Simulation summary

formula, symmetry, method, remark, energy of mixing from TiMoSTe3 and TiWSTe3 in the P3m1 structure [meV/atom]
Ti2MoWS2Te6, Cm, DFT-HSE06, doubtful: it includes the strain energy of another functional's geometry, -0.743